bare amorphous Al2O3, surface Al atom (bonded to H and 3 O; level with the adsorbate-free surface's top heavy atom) beside reacted SiH4 (split into SiH3 (on O) and H (on Al)), coverage 0.90 per nm² / HSE06 ΔSCF on r2SCAN+rVV10 geometries (remark: its lab check passed, but had no case like this; one small patch, and a learned potential made the glass; other products may be lower) / Al 2p3/2 relative binding energy (substrate line set to zero) -0.73 eV